Calculated properties

Within PET-OMat-S (machine-learned potential), a Mo-for-Mn substitution (Mo_Mn) in L21 MnCo2Al (1 out of 8) is found to have a substitution energy E_sub of 0.14 eV.
A Ge-for-P substitution (Ge_P) in HfP2S6 [Fdd2] (1 out of 8) was studied in HSE06 (remark: doubtful: it includes the strain energy of another functional's geometry), where its substitution energy E_sub equals 1.71 eV.
Within r2SCAN+D3(BJ)-ATM, an I-for-S substitution (I_S) (site 4 of 4) in TaS4 [C2/c] (1 out of 32) is found to have a substitution energy E_sub of 0.28 eV.
A Mo-for-Ta substitution (Mo_Ta) in Ta3Al2C [P4132] (1 out of 12) was studied in HSE06 (remark: doubtful), where its substitution energy E_sub equals 0.77 eV.
A Zr-for-Y substitution (Zr_Y) in YRh2PtB [P2/m] (1 out of 6) was studied in PBEsol, where its substitution energy E_sub equals 0.75 eV.
A Hg-for-Ga substitution (Hg_Ga) (next to 1 As and 3 P) in Ga3P2As [P63mc] (1 out of 24) was studied in r2SCAN+D3(BJ)-ATM, where its substitution energy E_sub equals 1.99 eV.
Within PBEsol, a Tl-for-Ga substitution (Tl_Ga) (5-fold site) in Ba2CuGa3Al4 [C222] (1 out of 9) is found to have a substitution energy E_sub of 0.56 eV.
Within SOGGA11, Bi substituting for Cr in MgCrO3 [R-3] (1 in 8) (remark: doubtful: it includes the strain energy of another functional's geometry) is found to have a substitution energy E_sub of 3.25 eV.
Within r2SCAN+rVV10, a Hg-for-Ga substitution (Hg_Ga) in InGa4Sb5 [I-4] (1 out of 12) (remark: doubtful: it includes the strain energy of another functional's geometry) is found to have a substitution energy E_sub of 1.04 eV.
Within HSE06, a Ge-for-In substitution (Ge_In) in CuAu-ordered CuInS2 [P-4m2] (1 out of 8) (remark: doubtful: it includes the strain energy of another functional's geometry) is found to have a substitution energy E_sub of 1.96 eV.
Within HSE06, a Sn-for-Ti substitution (Sn_Ti) (site 2 of 3) in TiTaO4 [Cmm2] (1 out of 6) (remark: doubtful: it includes the strain energy of another functional's geometry) is found to have a substitution energy E_sub of 6.03 eV.
Within PET-OMat-S (machine-learned potential), Ag substituting for Ge in ZnGeO3 [Pnma] (1 in 8) is found to have a substitution energy E_sub of 5.94 eV.
Within PBEsol, Fe substituting for Sn in CaSnO3 [R-3] (1 in 8) is found to have a substitution energy E_sub of 2.56 eV.
Within MACE-MPA-0 (machine-learned potential), a Te-for-Nb substitution (Te_Nb) in Ba2LaNbO6 [C2/m] (1 out of 4) is found to have a substitution energy E_sub of 5.36 eV.
An O-for-N substitution (O_N) (site 3 of 4) in Hf3Ti3C2N4 [P4mm] (1 out of 16) was studied in PBEsol (remark: doubtful), where its substitution energy E_sub equals -1.61 eV.
Ta substituting for Ge in half-Heusler TiPtGe [F-43m] (1 in 8) was studied in PBEsol, where its substitution energy E_sub equals 3.54 eV.